| Crystal | System | Theory | Remark | Length of the new W-H bond in the product [Å] |
|---|---|---|---|---|
| hydroxylated α-cristobalite SiO2(101) with 4.9 single silanols per nm² | reaction O-WCl4* + Si2H6 → O-WHCl3* + SiH2(SiH3)Cl (ligand swap with a co-reactant; following O-H* + WCl5 → O-WCl4* + HCl; the grafted W is bonded to one O and one OH of the surface), 1.63 nm² supercell | r²SCAN+rVV10 | the reference surface relaxed to a lower form | 1.68 |